First-principles data

GGA-PBEsol gives the (10-10) surface of MgSc2Hf (R-3m) (4.6 Å film) a work function of 3.5 eV. WC gives the (110) facet of orthorhombic PtGe (6.2 Å thin film) (remark: doubtful: it includes the strain energy of another functional's geometry) a surface energy of 1.5 J/m2. LDA predicts that HfS2 (R-3m) has a calculated smallest direct gap of 1.781 eV. GGA-PBEsol predicts that a neutral Ga vacancy in Sc3RhGa2 (P4/mmm) (24-atom cell, from the pure elements) has a defect formation energy of 1.5 eV. GGA-PBEsol gives tetragonal Sc2BiO2 (I4/mmm, No. 139) a density of states within about 0.2 eV of the Fermi level of 0.114 states/eV per atom, a shear modulus (Hill average) of 37.78 GPa, a Young's modulus (Hill average) of 98.65 GPa, an elastic constant C11 of 166.7 GPa, an elastic constant C12 of 89.30 GPa and an elastic constant C13 of 34.90 GPa. vdW-DF-cx gives orthorhombic Ta3Mo (Pmma, No. 51) (remark: doubtful: it includes the strain energy of another functional's geometry) an energy of formation of -0.1 eV/atom. ωB97X gives a bromine-for-tellurium substitution in stannite Cu2CdSiTe4 (1 in every 16 substituted) a calculated widest gap near the Fermi level of 4.838 eV, a calculated gap between filled and empty levels of 4.838 eV, a net spin moment of the cell of 1 μB and a largest spin moment on one atom of 0.246 μB. HSE06 gives a platinum-for-aluminum substitution in orthorhombic RuAl2 (Fddd, No. 70) (1 in every 16 substituted) (remark: doubtful: it includes the strain energy of another functional's geometry) a substitution energy of 1.8 eV.